First-principles data

DFT (PBEsol) predicts that Ti₂TaAlC₂ (space group P-3m1) has a N(E) within ~0.4 eV of EF of 0.331 states/eV per atom.
TPSS predicts that substitutional Sr on the Ca site (Sr_Ca) in CaPtAs (space group P-6m2) (25% Sr substitution) has a N(E) within ~0.4 eV of EF of 0.462 states/eV per atom.
DFT (r2SCAN) gives neutral antisite Cu on the Ti sublattice (Cu_Ti) (8-fold site) in Ti₃Co₄Cu (space group R-3m) (32 atoms per supercell) a N(E) within ~0.4 eV of EF of 0.570 states/eV per atom.
DFT (r2SCAN) gives Br substituting for Se in CuIn2S2Se2 (space group C2) (1 in 10) a N(E) within ~0.4 eV of EF of 0.610 states/eV per atom.
DFT (LDA) predicts that YNi₄Sb₂ (space group P4₂/mnm) has a N(E) within ~0.4 eV of EF of 0.787 states/eV per atom.
HSE06+D3(BJ) gives a neutral Nb interstitial in Nb2MoSe6 (space group P-1) (36-atom cell) a N(E) within ~0.4 eV of EF of 0.229 states/eV per atom.
optB86b-vdW gives a neutral Sb-site vacancy (V_Sb) in HfRh₆Sb (space group P4/mmm) (32 atoms per supercell) a N(E) within ~0.4 eV of EF of 0.876 states/eV per atom.
HSEsol predicts that W₂TiMoSi₄ (space group Pmm2) has a N(E) within ~0.4 eV of EF of 0.340 states/eV per atom.
sX-LDA predicts that substitutional S on the Se site (S_Se) in YBiSe (space group P4/nmm) (25% S substitution) (remark: doubtful: the k-mesh, or the interpolation on it, may be too coarse) has a N(E) within ~0.4 eV of EF of 0.088 states/eV per atom.
hybrid DFT (HSE06) gives P substituting for Te (4-fold site) in Rh3Te8 (space group R-3) (1 in 24) a N(E) within ~0.4 eV of EF of 0.226 states/eV per atom.
OFR2 predicts that a neutral O-site vacancy (V_O) (next to 2 Ti) in CaTi₂IrO₈ (space group Cmmm) (24 atoms per supercell) has a N(E) within ~0.4 eV of EF of 0.414 states/eV per atom.
optB86b-vdW predicts that Fr₃As (space group P6₃/mmc) (remark: doubtful: the average over energy may be far from the value at the Fermi level itself, and can even change the other way) has a N(E) within ~0.4 eV of EF of 0.792 states/eV per atom.
OFR2 gives substitutional Ti on the Nb site (Ti_Nb) in Hf₂NbSb (space group P4/mmm) (1 out of 8) a N(E) within ~0.4 eV of EF of 0.699 states/eV per atom.
HISS predicts that substitutional Mn on the Fe site (Mn_Fe) in FeCo₃Ga₂ (space group P-3m1) (16.7% Mn substitution) (remark: doubtful: the run may have ended in a false, metastable or unconverged electronic or spin state) has a N(E) within ~0.4 eV of EF of 0.234 states/eV per atom, a spin polarization ratio near the Fermi energy of -26.62 % and a total spin magnetic moment of the cell of 43.76 Bohr magnetons.
DFT (PBEsol) gives substitutional Cu on the Zn site (Cu_Zn) in PtAu₂Zn (space group P4mm) (1 out of 8) a N(E) within ~0.4 eV of EF of 0.303 states/eV per atom.
r2SCAN+rVV10 gives Fe substituting for Al (site 2 of 2) in D022 NbAl3 (space group I4/mmm) (1 in 27) a N(E) within ~0.4 eV of EF of 0.234 states/eV per atom, a spin polarization ratio near the Fermi energy of -13.14 %, a total spin magnetic moment of the cell of 4.215 Bohr magnetons and a largest atomic spin magnetic moment of 3.019 Bohr magnetons.
hybrid DFT (HSE06) predicts that neutral antisite Ag on the Cu sublattice (Ag_Cu) (site 3 of 3) in Ag₂Cu₃NiSn₂ (space group Pm) (32 atoms per supercell) has a N(E) within ~0.4 eV of EF of 0.276 states/eV per atom.
r2SCAN+rVV10 gives substitutional Ru on the Fe site (Ru_Fe) in FeNiGa₂ (space group P4/mmm) (1 out of 8) a N(E) within ~0.4 eV of EF of 0.480 states/eV per atom, a spin polarization ratio near the Fermi energy of -26.15 %, a total spin magnetic moment of the cell of 14.95 Bohr magnetons and a largest atomic spin magnetic moment of 2.572 Bohr magnetons.
DFT (r2SCAN) gives substitutional Ge on the In site (Ge_In) in Ni₆In₂N (space group Fm-3m) (1 out of 8) a N(E) within ~0.4 eV of EF of 0.589 states/eV per atom.
DFT (PBEsol) predicts that substitutional Ir on the W site (Ir_W) in triclinic CuWO₄ (1 out of 4) (remark: not the ground state; doubtful: the moment doesn't fit the electron count, so bands are partly filled on this k-mesh) has a N(E) within ~0.4 eV of EF of 0.458 states/eV per atom, a spin polarization ratio near the Fermi energy of -9.36 %, a total spin magnetic moment of the cell of 0.505 Bohr magnetons and a largest atomic spin magnetic moment of 0.475 Bohr magnetons.
DFT (LDA) gives neutral antisite Sn on the Bi sublattice (Sn_Bi) in Au₂In₂SnBi (space group R3m) (24 atoms per supercell) a N(E) within ~0.4 eV of EF of 0.409 states/eV per atom.
DFT (PBEsol) predicts that substitutional Ta on the Y site (Ta_Y) in AlB2-type YB₂ (space group P6/mmm) (1 out of 8) has a N(E) within ~0.4 eV of EF of 0.281 states/eV per atom.
DFT (PBEsol) predicts that substitutional Mg on the Ag site (Mg_Ag) in AgCu₈ (space group I4/mmm) (1 out of 5) has a N(E) within ~0.4 eV of EF of 0.293 states/eV per atom.
r2SCAN+SOC gives Mg4Ta3TiN8 (space group R-3m) a N(E) within ~0.4 eV of EF of 0.272 states/eV per atom.